Formula  Space group  Case  Functional  Remark  Result
triclinic Pb$_6$B$_{10}$O$_{21}$  P-1  Tl-on-Pb substitution (TlPb), 2i site at (0.34, 0.14, 0.7)  DD-RSH-CAM  -  ε(+1/−1) − E$_v$ 2.12 eV; E$_c$ − ε(+1/−1) 3.40 eV
4H-carborundum  -  P–Be complex (PSi–BeSi)  DFT-r2SCAN  at or just beyond a band edge in HSE06  ε(+1/0) − E$_v$ -0.22 eV